Calculated properties

ZnPdF6 in R-3, at 600 K by r²SCAN => upper cut-off frequency enclosing 50% of the integrated spectral thermal conductivity κ(ω) for 100 nm grains 68 cm⁻¹, upper cut-off frequency enclosing 90% of the integrated spectral thermal conductivity κ(ω) for 100 nm grains 148 cm⁻¹